First-principles data

Within r2SCAN meta-GGA, Sc3Te2S2 (C2/m) is found to have a formation energy of -1.8 eV/atom.
Within r2SCAN meta-GGA, Mn5Si3-type Zr5Si3 is found to have a formation energy of -0.9 eV/atom. As measured, Zr5Si3 (P63/mcm) has a formation enthalpy of -0.7464 eV/atom (hexagonal).
pyrochlore lutetium titanate was studied in HSE06 hybrid DFT, where its calculated least direct gap equals 4.36 eV.
Within r2SCAN meta-GGA, a (1 1 2)-oriented surface of tetragonal Pt5 Sb1 Si1 (P4/mmm) is found to have a work function of 5.2 eV.